Simulation summary

According to GGA-PBEsol, the Al2Pd8Sb (110) surface [C2/m, no. 12] (11.6 Å film) has a surface energy of 1.70 J/m². At the PET-OMat-S (machine-learned potential) level, the Ag3Pd2Mg3 (10-10) surface [P-62m, no. 189] (12.6 Å film) shows a surface energy of 1.08 J/m². According to r²SCAN, a (111) slab of USi3 (uranium trisilicide) [Pm-3m, no. 221] (11.5 Å film) has a surface energy of 1.48 J/m². According to r2SCAN+rVV10+SOC, a (001) slab of Sc2Te3 (scandium sesquitelluride) [Fddd, no. 70] (12.2 Å film) (remark: doubtful: it includes the strain energy of another functional's geometry) has a surface energy of 0.49 J/m². At the rev-vdW-DF2 level, the (10-10) surface of NiAs-type CoS [P63/mmc] (8.6 Å film) (remark: doubtful: it includes the strain energy of another functional's geometry) shows a surface energy of 0.83 J/m². At the r2SCAN+rVV10 level, the (110) surface of SnTe3 [P4/mmm] (9.4 Å film) (remark: doubtful: it includes the strain energy of another functional's geometry) shows a surface energy of 0.30 J/m². At the PET-OMAD-S (machine-learned potential) level, the (101) surface of Y5PdIn4 [P4/mmm] (6.9 Å film) shows a surface energy of 1.11 J/m². At the PET-MAD-S 1.6 (machine-learned potential) level, the (010) surface of Rb2AgNbS4 [Fddd] (16.9 Å film) shows a surface energy of 0.26 J/m². According to PET-OMat-S (machine-learned potential), the CoFe2B2 (101) surface [P4/mbm, no. 127] (6.3 Å film) has a surface energy of 2.82 J/m². According to GGA-PBEsol, the Ga6CrLa2 (110) surface [Fm-3m, no. 225] (9.4 Å film) (remark: not the ground state) has a surface energy of 1.37 J/m². At the HISS level, the (11-20) surface of La2Ni3Ge [P-6m2] (8.2 Å film) (remark: doubtful: it includes the strain energy of another functional's geometry) shows a surface energy of 1.34 J/m². According to MACE-MPA-0 (machine-learned potential), the AlCo2Ti2 (100) surface [P4/mbm, no. 127] (6.8 Å film) has a surface energy of 2.16 J/m². At the HISS+SOC level, the HgPb2F6 (100) surface [Immm, no. 71] (8.2 Å film) (remark: doubtful: it includes the strain energy of another functional's geometry) shows a surface energy of 0.18 J/m². At the MACE-MPA-0 (machine-learned potential) level, the In3Pd2Mg2 (100) surface [C2/m, no. 12] (13.7 Å film) shows a surface energy of 0.74 J/m². At the r²SCAN level, the InPt2Ba (11-20) surface [R-3m, no. 166] (9.3 Å film) shows a surface energy of 0.87 J/m². At the MS-B86bl level, the ordered InP0.5As0.5 (11-20) surface [P-6m2, no. 187] (7.7 Å film) (remark: doubtful: it includes the strain energy of another functional's geometry) shows a surface energy of 0.28 J/m². At the MACE-MPA-0 (machine-learned potential) level, the (110) surface of Co2NiCu2 [I4mm] (5.2 Å film) shows a surface energy of 1.91 J/m². According to PET-OMAD-S (machine-learned potential), the Al5PAsSb3 (010) surface [Imm2, no. 44] (6.3 Å film) has a surface energy of 0.70 J/m². According to MS1, the AlCuIrZr (110) surface [F-43m, no. 216] (6.6 Å film) (remark: doubtful: it includes the strain energy of another functional's geometry) has a surface energy of 1.75 J/m². At the GGA-PBEsol level, the Mn5V4Nb (101) surface [P4/mmm, no. 123] (5.6 Å film) shows a surface energy of 3.59 J/m². According to HSEsol, the TaBa2S2Se2 (100) surface [I4/mmm, no. 139] (11.9 Å film) (remark: doubtful: it includes the strain energy of another functional's geometry) has a surface energy of 0.58 J/m². At the MS0 level, the ordered Cd0.25Zn0.75S (100) surface [Pmn2_1, no. 31] (9.6 Å film) (remark: doubtful: it includes the strain energy of another functional's geometry) shows a surface energy of 0.41 J/m². According to GGA-PBEsol, the Ti6C5O (010) surface [C2/m, no. 12] (9.1 Å film) has a surface energy of 4.28 J/m². According to SevenNet-l3i5 (machine-learned potential), the (11-20) surface of BaSrPtGe [R3m] (8.8 Å film) has a surface energy of 0.45 J/m².